First-principles data

compound; case; method; remark; result
interstitial carbon close to the interface of SiO2 with the (11-20) face of 4H-SiC; 0.7 Å into the amorphous SiO2 from interface 2, bonded to 1 C + 1 O at charge +2, bonded to 1 O + 2 Si at charge -2, Fermi level at the VBM of 4H-SiC, against graphite; HISS; "one site in one model; includes a wider rearrangement of the stack; not checked against measurements"; "formation energy of the +1 charge state 1.00 eV; formation energy of the 0 charge state 1.52 eV; formation energy of the -1 charge state 4.94 eV"
Ir(CF3C(O)CC(CF3)O)(CO)2* on Ir(100); -; r2SCAN+rVV10//rev-vdW-DF2; the same calculation in rev-vdW-DF2 missed its lab check; energy of formation from Ir(s), CH4(g), H2O(g), HF(g) and H2(g) 11.52 eV
cyclo[C(CHC)CCCHCH] adsorbed on the Ru(10-15) surface bearing 8.9 O per nm²; 1.35 nm² cell; r2SCAN+rVV10//rev-vdW-DF2; "the same calculation in rev-vdW-DF2 missed its lab check on clean surfaces; the layer rearranges into a higher form than its reference, and a lower one may exist; the search may have missed a lower arrangement of the layer"; "formation energy referenced to gas-phase CH4 and H2 9.44 eV; adsorption energy relative to that on the clean surface (positive = destabilized) 1.98 eV"
Si atom adsorbed on Rh(211) at a Si precoverage of 3.7 nm⁻²; 1.07 nm² cell; optB88-vdW//rev-vdW-DF2; the same calculation in rev-vdW-DF2 missed its lab check on clean surfaces; "formation energy referenced to gas-phase SiH4 and H2 -1.58 eV; adsorption energy relative to that on the clean surface (positive = destabilized) 0.71 eV"
oxygen interstitial close to the amorphous HfO2/amorphous In3GaZn2O8 interface; 4.3 Å into the amorphous In3GaZn2O8 from interface 2, bonded to 1 In + 2 O at charge +2, bonded to 3 In + 1 Zn at charge -2, Fermi level at the VBM of amorphous In3GaZn2O8, against O2 molecules; HISS; "one site in one model; its depth differs with its charge; not checked against measurements"; formation energy of the +1 charge state 0.34 eV
oxygen vacancy near the GeO2/Ge(110) interface; 2.0 Å into the amorphous GeO2 from interface 1, at a site bonded to 2 Ge, Fermi level at the VBM of Ge, against O2 molecules; HISS; "one site in one model; not checked against measurements"; formation energy of the 0 charge state 3.10 eV
Mo(acac)2(ads) on Mo(111); acac: acetylacetonate; rev-vdW-DF2; this method missed its lab check; formation energy referenced to solid Mo and gas-phase CH4, H2O and H2 5.04 eV
Cu(CF2C(O)CHC(CF3)O) adsorbed on Al/Cu-terminated η2-CuAl(001) (axes b < c < a); -; rev-vdW-DF2; this method missed its lab check; energy of formation from Cu(s), H2O(g), CH4(g), HF(g) and H2(g) 7.52 eV
adsorbed CH3N(CH)CH2 on Al-terminated Ni2Al3(10-11); -; optB88-vdW//rev-vdW-DF2; the same calculation in rev-vdW-DF2 missed its lab check; ΔE_form with CH4, NH3 and H2 gases as the energy reference 1.94 eV
interstitial hydrogen near the HfSiO4/Si(001) heterointerface; 7.6 Å into the amorphous HfSiO4 from interface 2, the lower (001) face of Si against HfSiO4, bonded to 1 O at charge +1, bonded to 1 Si at charge -1, Fermi level at the VBM of Si, against H2 molecules; HISS; "one site in one model; not checked against measurements"; "formation energy of the +1 charge state 0.20 eV; formation energy of the -1 charge state 1.43 eV"
CH2C(CH)N* on Al/Cu-terminated θ-CuAl2(101); -; optB88-vdW//rev-vdW-DF2; the same calculation in rev-vdW-DF2 missed its lab check; ΔE_form with CH4, NH3 and H2 gases as the energy reference 3.01 eV
cyclo[CCHCHCHCH] adsorbed on Al-terminated γ-TiAl(110) precovered with 15.3 Al per nm²; 1.37 nm² cell; rev-vdW-DF2; this method missed its lab check on clean surfaces; "formation energy referenced to gas-phase CH4 and H2 5.26 eV; adsorption energy relative to that on the clean surface (positive = destabilized) -0.55 eV"